When Nb4InC2P in P-6m2 is calculated with r2SCAN meta-GGA, the avg. Bader vol. (Nb) is 13.3 Å³, the avg. Bader vol. (In) is 23.9 Å³, the avg. Bader vol. (C) is 11.7 Å³ and the avg. Bader vol. (P) is 18.0 Å³.

When RbMg2Zn2P3 in R-3m is calculated with r2SCAN meta-GGA, the avg. Bader vol. (Rb) is 28.5 Å³, the avg. Bader vol. (Mg) is 6.5 Å³, the avg. Bader vol. (Zn) is 15.7 Å³ and the avg. Bader vol. (P) is 35.4 Å³.

We ran r²SCAN+rVV10 on C11H13CuN5O4 in P-1 and found that its avg. Bader vol. (Cu) is 9.3 Å³, its avg. Bader vol. (C) is 7.3 Å³, its avg. Bader vol. (O) is 15.0 Å³, its avg. Bader vol. (N) is 15.2 Å³ and its avg. Bader vol. (H) is 5.9 Å³.

When Ba5Gd8Co4O21 in I4/m is calculated with r²SCAN+U, the avg. Bader vol. (Ba) is 23.5 Å³, the avg. Bader vol. (Gd) is 14.0 Å³, the avg. Bader vol. (Co) is 9.9 Å³ and the avg. Bader vol. (O) is 13.7 Å³.